Computed values

compound, case, functional, remark, result
monoclinic hafnium(IV) oxide, "Mn_{Hf} defect, charge -2, spin 5/2, about C1 symmetry, nucleus: Hf with 7 O at 1.96 to 2.28 Å, 3.83 Å from the atom with the most spin", HSE06, hardly checked against measurements for such a metal; the isotropic part lacks core polarization, isotropic component of the ¹⁷⁷Hf hyperfine tensor 2.16 MHz; ¹⁷⁷Hf anisotropic hyperfine parameter b (A∥ = a + 2b) 0.11 MHz
amorphous InGaZnO4 quenched at 270 K/ps, "Ga atom (bonded to 5 O; to 4 O without the defect; 2.44 Å from the defect) at an O vacancy holding two H (charge +2; as one H on metal and a hydroxyl; the missing O was bonded to 2 In and 2 Zn; nearest metals Zn at 1.7 Å, Zn at 1.9 Å, In at 2.9 Å, In at 3.4 Å and Ga at 3.5 Å)", r2SCAN, such values missed their lab check; a learned potential made the glass; includes a lasting rearrangement of the glass, quadrupole interaction constant C_Q of the ⁷¹Ga nucleus 14.0 MHz; EFG asymmetry parameter η 0.35